Calculated properties

1. W3TeO12 (space group P1), neutral O-site vacancy, O-rich: DFT-r2SCAN defect formation energy 1.83 eV
2. Nb4GaC3 (space group P6_3/mmc), neutral C-site vacancy, C-rich: DFT-r2SCAN defect formation energy 0.64 eV
3. Sc5Hf3N8 (space group R-3m), neutral N vacancy, N-rich: DFT-r2SCAN defect formation energy 4.53 eV
4. YTi2N2 (space group Immm), neutral N-site vacancy, N-rich: DFT-r2SCAN defect formation energy 4.70 eV
5. melilite-type Y2Be2GeO7, neutral Be-site vacancy, Be-rich: DFT-r2SCAN defect formation energy 8.30 eV
6. MgNbN2 (space group P6_3/mmc), neutral N-site vacancy, N-rich: DFT-r2SCAN defect formation energy 2.78 eV
7. HfZr4N4 (space group I4/m), neutral N vacancy, N-rich: DFT-r2SCAN defect formation energy 3.83 eV
8. ScTi3N4 (space group Cmmm), neutral N-site vacancy, N-rich: DFT-r2SCAN defect formation energy 3.21 eV
9. BaIn2P2 (space group P6_3/mmc), neutral In-site vacancy, In-rich: DFT-r2SCAN defect formation energy 2.82 eV
10. BaAg2Al3 (space group P6/mmm), neutral Ba vacancy, Ba-rich: DFT-r2SCAN defect formation energy 2.86 eV
11. NiSiO3 (space group C2/c), neutral O-site vacancy, O-rich: DFT-r2SCAN defect formation energy 5.32 eV
12. FeCo4Ni8 (space group C2/m), neutral Ni-site vacancy, Ni-rich: DFT-r2SCAN defect formation energy 1.65 eV